Simulation summary

At the r²SCAN level, Ir on Sn's site in Zn2SnO4 in P4122 shows a nearest-neighbor Ir-O distance (charge state +2) of 1.92 Å, an off-centre displacement of the Ir atom at charge +2 of 0.02 Å, a nearest-neighbor Ir-O distance (charge state +1) of 1.96 Å, an off-centre displacement of the Ir atom at charge +1 of 0.04 Å, a nearest-neighbor Ir-O distance (charge state 0) of 2.01 Å and an off-centre displacement of the Ir atom at charge 0 of 0.06 Å.